DFT results

* Sn₄AuNi₂ (R-3m): r2SCAN+rVV10 elongation of the Wulff shape 1.14, Wulff shape flatness 1, area fraction of the dominant facet family in the Wulff shape 31 %, weighted surface energy of the Wulff shape 1.131 J m-2, formation energy of a 5 nm nanoparticle -0.038 eV per atom, ECS sphericity 0.95
* AlCuEr₂ (Fm-3m), (110) face: r2SCAN+rVV10 surface energy per unit area 1.4 J m-2